Computed values

According to DFT-r2SCAN, Ca₂BN (P2₁/c, No. 14) has a bulk modulus B_0 of 46 GPa.